DFT results

Task: estimate the r2SCAN+U+rVV10 result for AgMnI4 (I-4, No. 82).
Answer: DOS at E_F 0.68 per eV per atom